First-principles data

formula  symmetry  method  formation enthalpy [eV/atom]
BeGeAs2  P3m1, No. 156  PET-OMAD-S (machine-learned potential)  -0.11
ZrTi3Si4  Pmm2  DFT-PBEsol  -0.60